[HSE06 on r2SCAN geometries] p(2×2) asymmetric-dimer model of clean Si(100), recoil ejection of Si from the surface, kick along the outward normal to the Si atom, which has 3 Si-Si bonds to the surface and is outermost, 1.18 nm² cell at 0 K (remark: the same calculation in r2SCAN missed its lab check on differences between elements' cohesive energies): E_removal (neutral Si to infinite separation, unrelaxed) = 6.47 eV